zirconium monosulfide (ZrS) (P4/nmm), +1% (100) biaxial strain / LDA (VWN) / electronic DOS in a window of about ±0.2 eV centered on the Fermi energy: 0.667 states/eV per atom / average band velocity magnitude at E<sub>F</sub>: 4.837 10⁵ m/s
MoTiSi<sub>2</sub> (Pmm2), -1.5% (001) biaxial strain / optB88-vdW / electronic DOS in a window of about ±0.2 eV centered on the Fermi energy: 0.474 states/eV per atom / average band velocity magnitude at E<sub>F</sub>: 4.983 10⁵ m/s
InAuCs<sub>2</sub>Br<sub>6</sub> (P4/mmm) / WC / electronic DOS in a window of about ±0.2 eV centered on the Fermi energy: 0.094 states/eV per atom
Ni<sub>2</sub>W<sub>3</sub> (I4/mmm) / DFT-PBE (remark: doubtful) / electronic DOS in a window of about ±0.2 eV centered on the Fermi energy: 0.387 states/eV per atom
Ta<sub>4</sub>C (Pm-3m) / DFT-PBEsol / electronic DOS in a window of about ±0.2 eV centered on the Fermi energy: 0.813 states/eV per atom
BiAuSe<sub>2</sub> (P3m1), at a pressure of 2 GPa / DFT-PBE / electronic DOS in a window of about ±0.2 eV centered on the Fermi energy: 0.171 states/eV per atom
PbSiSe<sub>3</sub> (R3m) / DFT (r2SCAN) / electronic DOS in a window of about ±0.2 eV centered on the Fermi energy: 0.194 states/eV per atom
Th<sub>2</sub>AsN<sub>2</sub> (I4/mmm), at a pressure of 2 GPa / DFT-PBEsol / electronic DOS in a window of about ±0.2 eV centered on the Fermi energy: 0.718 states/eV per atom